When W<sub>5</sub>Mo<sub>6</sub>Al (Immm) is calculated with r2SCAN meta-GGA, the mean Bader atomic volume of tungsten is 16.7 Å³, the mean Bader atomic volume of molybdenum is 15.9 Å³ and the mean Bader atomic volume of aluminum is 9.2 Å³.
When Zr<sub>3</sub>Pd<sub>4</sub>Zn<sub>4</sub> (Immm) is calculated with r2SCAN meta-GGA, the nearest-neighbour Pd–Zn distance is 2.54 angstrom and the Zr–Zr nearest-neighbor distance is 2.89 angstrom.
We ran r2SCAN meta-GGA on Ca<sub>2</sub>Ag<sub>2</sub>Sn (C2/c) and found that its absorption cross section per unit volume of a small sphere in water from 400 to 700 nm is 24 μm²/μm³ and its absorption cross section per unit volume of a small sphere in water from 700 to 1350 nm is 4.4 μm²/μm³.
We ran r2SCAN meta-GGA on MgAg<sub>2</sub>Bi (P4/mmm) and found that its absorption cross section per unit volume of a small sphere in water from 400 to 700 nm is 9.8 μm²/μm³ and its absorption cross section per unit volume of a small sphere in water from 700 to 1350 nm is 3.5 μm²/μm³.
When La<sub>2</sub>Pd<sub>2</sub>Pt<sub>4</sub>Si (I4/mmm) is calculated with r2SCAN meta-GGA, the 5d-projected electron count per La site in the occupied bands is 2.0, the occupied La 5d band center relative to the Fermi level is -3.68 eV, the 4f-projected electron count per La site in the occupied bands is 0.2, the occupied La 4f band center relative to the Fermi level is -2.98 eV, the 4d-projected electron count per Pd site in the occupied bands is 9.3 and the occupied Pd 4d band center relative to the Fermi level is -3.36 eV.
When CsTl<sub>2</sub>PaBr<sub>8</sub> (P2/m) is calculated with r2SCAN+rVV10, the nearest-neighbour Pa–Br distance is 2.68 angstrom, the nearest-neighbour Tl–Br distance is 3.04 angstrom and the nearest-neighbour Cs–Br distance is 3.69 angstrom.
When NbRhAuZn (P4mm) is calculated with r2SCAN meta-GGA, the position of the reflectivity dip is 400 nm and the reflectivity at the dip is 46 %.
We ran r2SCAN meta-GGA on HfPd5 (Cmmm) and found that its mean ε2 over 800–2500 nm (interband only, no Drude term) is 32.
When PdIrTe<sub>3</sub> (Cmc2<sub>1</sub>) is calculated with r2SCAN meta-GGA, the shear modulus of elasticity is 37.0 GPa, the Young's modulus E is 99.3 GPa, the Poisson's ratio (μ) is 0.34, the crystallographic density D<sub>x</sub> is 9.65 g/cm^3, the bulk modulus −V(∂P/∂V) is 105 GPa and the universal elastic anisotropy index is 0.12.
We ran r2SCAN meta-GGA on Sc<sub>2</sub>PtAl<sub>8</sub> (P4/mmm) and found that its shear modulus of elasticity is 70.6 GPa, its Young's modulus E is 172 GPa, its Poisson's ratio (μ) is 0.22, its crystallographic density D<sub>x</sub> is 4.40 g/cm^3, its bulk modulus −V(∂P/∂V) is 103 GPa and its universal elastic anisotropy index is 0.16.
When MgH<sub>10</sub>As<sub>4</sub>O<sub>16</sub> (P-1) is calculated with r2SCAN+rVV10 shifted to the HSE06 gap, the direct optical absorption onset E<sub>onset</sub> at 1 μm⁻¹ is 6.42 eV, the calculated E<sub>onset</sub> − E<sub>g</sub> is 0.40 eV, the direct optical absorption onset E<sub>onset</sub> at 10 μm⁻¹ is 7.10 eV, the direct contribution to the absorption coefficient at 589 nm is 0.00 per μm and the ideal solar cell efficiency for a 0.5 μm thick absorber with direct absorption only is 0.0 %.
When BaSr3Ni (Pm-3m) is calculated with r2SCAN meta-GGA, the V<sub>zz</sub>(Ba) is 0.00 ×10²¹ V/m², the V<sub>zz</sub>(Sr) is -6.93 ×10²¹ V/m², the η<sub>Q</sub>(Sr) is 0.00, the size of the Sr NMR quadrupolar coupling C<sub>Q</sub> is 51.1 MHz, the highest-frequency Sr NQR line is 8.52 MHz and the V<sub>zz</sub>(Ni) is 0.00 ×10²¹ V/m².